Calculated properties

rev-vdW-DF2 run on Ru(C2H5)(CO)* → Ru(CO)* + C2H5* on Ru(0001) finished: Ru-C distance in the transition state (breaking bond) = 2.78 Å, magnitude of the transition state's imaginary frequency (rigid slab) = 71 cm-1, net Bader charge on the adsorbate in the transition state = -0.33 e, zero-point correction to the forward barrier = -0.05 eV